| compound | space group | case | functional | conduction-band effective mass [m₀] |
|---|---|---|---|---|
| Ba3Bi4Sc2 | #12 | (100) biaxial strain, ε∥ = +1.5%, ε⊥ = 0 | r2SCAN | 1.13 |
| CaI6K2Pb | #225 | - | r2SCAN | 0.36 |
| MgSe2Te3Zn4 | #160 | ε_[11-20] = -1%, uniaxial | r2SCAN | 0.14 |
| LaMg2NbO6 | #12 | - | r2SCAN | 0.74 |